An In atom (bonded to 5 O at 2.08 to 2.31 Å) in amorphous In-Ga-Zn-O (In:Ga:Zn = 3:1:2) (quenched structure 6, no defects) was studied in LAK on r2SCAN geometries (remark: such values missed their lab check, which had only other elements; a learned potential made the glass), where its ¹¹⁵In NQCC (C_Q) equals 215 MHz.
An In atom (bonded to 5 O; 3.47 Å from the defect) at an O vacancy (charge +2; the missing O was bonded to 1 In and 2 Ga; nearest metals Ga at 2.3 Å, Ga at 2.3 Å, Ga at 2.6 Å, Ga at 2.8 Å and In at 3.1 Å) in amorphous oxide of In and Ga in the atomic ratio 1:1 was studied in LAK on r2SCAN geometries (remark: such values missed their lab check, which had only other elements; a learned potential made the glass), where its ¹¹⁵In NQCC (C_Q) equals 206 MHz.
Within LAK on r2SCAN geometries, an In atom (bonded to 5 O; 3.58 Å from the defect) at interstitial H (charge +1; as a hydroxyl; nearest metals Zn at 2.4 Å, Zn at 2.5 Å, In at 2.7 Å, Ga at 3.5 Å and In at 3.6 Å) in low-density amorphous InGaZnO4 (5.24 g/cm³) (remark: such values missed their lab check, which had only other elements; a learned potential made the glass) is found to have a ¹¹⁵In NQCC (C_Q) of 321 MHz.
Within DFT (r2SCAN), an In atom (bonded to 6 O at 2.06 to 2.62 Å) in amorphous In-Ga-Zn-O (In:Ga:Zn = 1:4:1) (quenched structure 2, no defects) (remark: such values missed their lab check, which had only other elements; a learned potential made the glass) is found to have a ¹¹⁵In NQCC (C_Q) of -147 MHz and a quadrupolar asymmetry of 0.37.
An In atom (bonded to 7 O; to 6 O without the defect; 3.98 Å from the defect) at an O vacancy (charge 0; the missing O was bonded to 2 In and 1 Ga; nearest metals In at 1.5 Å, In at 1.8 Å, Ga at 1.9 Å, Ga at 3.5 Å and In at 3.6 Å) in amorphous In-Ga oxide (In:Ga = 2:1) was studied in HSE06 on r2SCAN geometries (remark: such values missed their lab check, which had only other elements; a learned potential made the glass), where its ¹¹⁵In NQCC (C_Q) equals -263 MHz.
Within DFT (r2SCAN), an In atom (bonded to 5 O; 3.66 Å from the defect) at an O vacancy (charge +2; the missing O was bonded to 2 In and 2 Zn; nearest metals In at 2.5 Å, Zn at 2.6 Å, Zn at 2.6 Å, Zn at 2.6 Å and In at 2.7 Å) in amorphous In-Ga-Zn oxide (In:Ga:Zn = 5:1:6) (remark: such values missed their lab check, which had only other elements; a learned potential made the glass) is found to have a ¹¹⁵In NQCC (C_Q) of 150 MHz and a quadrupolar asymmetry of 0.42.
An In atom (bonded to 6 O at 2.07 to 2.28 Å) (the higher in coupling of 2 such) in amorphous In2O3 (defect-free, quenched sample 2) was studied in r2SCAN with semicore states (remark: such values missed their lab check, which had only other elements; a learned potential made the glass), where its ¹¹⁵In NQCC (C_Q) equals 185 MHz.
Within LAK on r2SCAN geometries, an In atom (bonded to 6 O; to 5 O without the defect; 3.74 Å from the defect) at an O vacancy (charge +2; the missing O was bonded to 4 In; nearest metals In at 2.1 Å, In at 2.3 Å, In at 2.7 Å, In at 2.9 Å and In at 3.2 Å) in amorphous In-Ga-Zn-O (In:Ga:Zn = 10:1:1) (remark: such values missed their lab check, which had only other elements; a learned potential made the glass) is found to have a ¹¹⁵In NQCC (C_Q) of -316 MHz.
An In atom (bonded to 5 O at 2.08 to 2.22 Å) in amorphous oxide of In and Ga in the atomic ratio 3:1 (quenched structure 1, no defects) was studied in r2SCAN with semicore states (remark: such values missed their lab check, which had only other elements; a learned potential made the glass), where its ¹¹⁵In NQCC (C_Q) equals -283 MHz.
Within HSE06 on r2SCAN geometries, an In atom (bonded to 5 O; 3.30 Å from the defect) at interstitial H (charge +1; as a hydroxyl; nearest metals Zn at 2.5 Å, In at 2.7 Å, In at 2.8 Å, In at 3.2 Å and In at 3.2 Å) in amorphous In-Ga-Zn-O (In:Ga:Zn = 2:1:1) (remark: such values missed their lab check, which had only other elements; a learned potential made the glass) is found to have a ¹¹⁵In NQCC (C_Q) of 223 MHz.
Within DFT (r2SCAN), an In atom (bonded to 6 O; 3.86 Å from the defect) at interstitial H (charge +1; as a hydroxyl; nearest metals Ga at 2.4 Å, Ga at 2.4 Å, In at 2.9 Å, In at 3.1 Å and Ga at 3.1 Å) in amorphous In-Ga-Zn-O (In:Ga:Zn = 2:2:1) (remark: such values missed their lab check, which had only other elements; a learned potential made the glass) is found to have a ¹¹⁵In NQCC (C_Q) of 126 MHz and a quadrupolar asymmetry of 0.89.
An In atom (bonded to 5 O; 3.78 Å from the defect) at an O vacancy (charge +2; the missing O was bonded to 1 In, 1 Ga and 2 Zn; nearest metals Zn at 2.4 Å, In at 2.5 Å, Zn at 2.7 Å, Zn at 2.9 Å and Ga at 3.0 Å) in amorphous In-Ga-Zn-O (In:Ga:Zn = 1:1:2) was studied in DFT (r2SCAN) (remark: such values missed their lab check, which had only other elements; a learned potential made the glass; includes a lasting rearrangement of the glass; the sign means little, as η is near 1), where its ¹¹⁵In NQCC (C_Q) equals 340 MHz and its quadrupolar asymmetry equals 0.98.
Within HSE06 on r2SCAN geometries, an In atom (bonded to 5 O at 2.05 to 2.48 Å) in amorphous In-Ga-Zn-O (In:Ga:Zn = 1:2:1) (quenched structure 1, no defects) (remark: such values missed their lab check, which had only other elements; a learned potential made the glass) is found to have a ¹¹⁵In NQCC (C_Q) of 217 MHz.
Within DFT (r2SCAN), an In atom (bonded to 6 O; to 5 O without the defect; 2.48 Å from the defect) at interstitial H (charge -1; as a hydroxyl; nearest metals Zn at 2.2 Å, Zn at 2.3 Å, In at 2.5 Å, In at 2.6 Å and In at 2.6 Å) in amorphous oxide of In and Zn in the atomic ratio 1:3 (remark: such values missed their lab check, which had only other elements; a learned potential made the glass; it may ionize in a larger cell; metals trap two of the electrons, and in HSE06 such forms are almost never as stable as charge +1; includes a lasting rearrangement of the glass) is found to have a ¹¹⁵In NQCC (C_Q) of 265 MHz and a quadrupolar asymmetry of 0.70.
An In atom (with a share of the trapped electrons; neighbours O at 2.11, 2.24, 2.30 and 2.32 Å; nearest metal Zn at 2.89 Å; 1.76 Å from the defect) at an O vacancy (charge 0; the missing O was bonded to 1 In, 1 Ga and 1 Zn; nearest metals Ga at 1.7 Å, In at 1.8 Å, Zn at 2.5 Å, Zn at 3.3 Å and Zn at 3.5 Å) in amorphous In-Ga-Zn-O (In:Ga:Zn = 1:3:6) was studied in LAK on r2SCAN geometries (remark: such values missed their lab check, which had only other elements; a learned potential made the glass), where its ¹¹⁵In NQCC (C_Q) equals -239 MHz and its quadrupolar asymmetry equals 0.23.
Within HSE06 on r2SCAN geometries, an In atom (bonded to 7 O; to 6 O without the defect; 2.74 Å from the defect) at interstitial H (charge -1; as a hydroxyl; nearest metals In at 2.5 Å, Zn at 2.6 Å, In at 2.7 Å, In at 2.9 Å and In at 2.9 Å) in amorphous In-Zn oxide (In:Zn = 2:1) (remark: such values missed their lab check, which had only other elements; a learned potential made the glass; it may ionize in a larger cell; metals trap two of the electrons, and in HSE06 such forms are almost never as stable as charge +1; includes a lasting rearrangement of the glass; the sign means little, as η is near 1) is found to have a ¹¹⁵In NQCC (C_Q) of -123 MHz.
An In atom (neighbours O at 2.09, 2.10, 2.12, 2.19, 2.30 and 2.30 Å; nearest metal Zn at 3.03 Å; 2.33 Å from the defect) at interstitial H (charge +1; as a hydroxyl; nearest metals In at 2.3 Å, Zn at 2.5 Å, In at 2.6 Å, Zn at 3.0 Å and In at 3.1 Å) in amorphous In-Ga-Zn-O (In:Ga:Zn = 2:1:3) was studied in DFT (r2SCAN) (remark: such values missed their lab check, which had only other elements; a learned potential made the glass), where its ¹¹⁵In NQCC (C_Q) equals -171 MHz and its quadrupolar asymmetry equals 0.57.
An In atom (with a share of the trapped electrons; neighbours O at 2.08, 2.16, 2.24 and 2.35 Å; nearest metal Ga at 2.70 Å; 2.13 Å from the defect) at an O vacancy holding one H (charge -1; as H on metal; the missing O was bonded to 3 Ga; nearest metals Ga at 1.4 Å, In at 2.1 Å, Zn at 2.4 Å, Ga at 3.3 Å and Ga at 3.4 Å) in amorphous In-Ga-Zn-O (In:Ga:Zn = 1:3:2) was studied in LAK on r2SCAN geometries (remark: such values missed their lab check, which had only other elements; a learned potential made the glass; metals trap two of the electrons, and in HSE06 such forms are almost never as stable as charge +1), where its ¹¹⁵In NQCC (C_Q) equals -270 MHz and its quadrupolar asymmetry equals 0.31.
An In atom (bonded to 6 O; 3.87 Å from the defect) at an O vacancy holding one H (charge +1; as H on metal; the missing O was bonded to 3 In; nearest metals In at 2.1 Å, In at 2.2 Å, In at 2.4 Å, In at 3.1 Å and In at 3.2 Å) in amorphous In-Ga-Zn-O (In:Ga:Zn = 4:2:3) was studied in LAK on r2SCAN geometries (remark: such values missed their lab check, which had only other elements; a learned potential made the glass), where its ¹¹⁵In NQCC (C_Q) equals -285 MHz.
Within DFT (r2SCAN), an In atom (bonded to 5 O; 3.26 Å from the defect) at interstitial H (charge -1; as a hydroxyl; nearest metals In at 2.4 Å, In at 2.4 Å, In at 2.5 Å, In at 2.9 Å and Ga at 3.0 Å) in amorphous In-Ga-Zn-O (In:Ga:Zn = 4:1:1) (remark: such values missed their lab check, which had only other elements; a learned potential made the glass; metals trap two of the electrons, and in HSE06 such forms are almost never as stable as charge +1; includes a lasting rearrangement of the glass; the sign means little, as η is near 1) is found to have a ¹¹⁵In NQCC (C_Q) of 225 MHz and a quadrupolar asymmetry of 0.99.
An In atom (bonded to 4 O and 1 H; to 5 O without the defect; 1.89 Å from the defect) at interstitial H (charge -1; as H on metal; nearest metals Zn at 1.8 Å, In at 1.9 Å, Ga at 2.9 Å, Zn at 3.1 Å and In at 3.1 Å) in amorphous In-Ga-Zn oxide (In:Ga:Zn = 3:2:1) was studied in DFT (r2SCAN) (remark: such values missed their lab check, which had only other elements; a learned potential made the glass; usually not the lowest form at this charge), where its ¹¹⁵In NQCC (C_Q) equals 252 MHz and its quadrupolar asymmetry equals 0.61.
Within HSE06 on r2SCAN geometries, an In atom (bonded to 6 O; 2.62 Å from the defect) at interstitial H (charge -1; as H on metal; nearest metals In at 1.8 Å, In at 2.6 Å, In at 2.7 Å, In at 3.0 Å and In at 3.1 Å) in amorphous In-Zn oxide (In:Zn = 5:1) (remark: such values missed their lab check, which had only other elements; a learned potential made the glass; usually not the lowest form at this charge) is found to have a ¹¹⁵In NQCC (C_Q) of -327 MHz.
An In atom (bonded to 5 O at 2.09 to 2.22 Å) in amorphous In-Ga-Zn-O (In:Ga:Zn = 2:1:2) (quenched structure 1, no defects) was studied in HSE06 on r2SCAN geometries (remark: such values missed their lab check, which had only other elements; a learned potential made the glass), where its ¹¹⁵In NQCC (C_Q) equals 196 MHz.
Within LAK on r2SCAN geometries, an In atom (bonded to 4 O and 1 H; to 5 O without the defect; 1.84 Å from the defect) at interstitial H (charge -1; as H on metal; nearest metals Zn at 1.7 Å, In at 1.8 Å, In at 3.1 Å, Zn at 3.1 Å and In at 3.3 Å) in amorphous oxide of In and Zn in the atomic ratio 1:1 (remark: such values missed their lab check, which had only other elements; a learned potential made the glass; usually not the lowest form at this charge; includes a lasting rearrangement of the glass) is found to have a ¹¹⁵In NQCC (C_Q) of 119 MHz.